Calculated properties

HSE06 predicts that LiCuAl7O14H5 in R3m has a calculated bandgap of 4.1 eV.

HSE06 gives Na2TaNbO4 in #6 a calculated bandgap of 0.7 eV.

In the lab, ZnSnO3 (R3c) shows a band gap of 3.4 eV. HSE06 gives LiNbO3-type ZnSnO3 a calculated bandgap of 3.1 eV.

HSE06 gives Al4Sb3As in #215 a calculated bandgap of 1.4 eV.